formula & space group & system & theory & result \\
\hline
tetragonal BaCuPSe$_{4}$ & I$\bar{4}$ & - & PBEsol+D3(BJ) & computed smallest direct gap 1.101 eV \\
rhombohedral Mn$_{4}$GaSi$_{3}$ & R3 & - & PBEsol+DMFT & computed band gap 0.0 eV \\
Sb4SeSTe4 & Pm, #6 & - & HSE06+D3 & computed band gap 0.5 eV \\
monoclinic Si$_{7}$C & Pm & at 5 GPa & HSE & computed band gap 0.0 eV \\